Computed values

r2SCAN run on α-Al2O3 in R-3c, N on O's site next to a vacancy of O, charge +1, C1 symmetry finished: mean separation of the defect's nitrogen atom from 3 neighbouring aluminum atoms = 1.858 angstrom, total spin moment m_spin = 0 μ_B